| compound | method | remark | formation energy (against CH4(g) and H2(g)) [eV] |
|---|---|---|---|
| cyclo[C(CH2CH3)CH2CH2CHCH]* on Rh(111) | rev-vdW-DF2 | this method missed its lab check | 4.56 |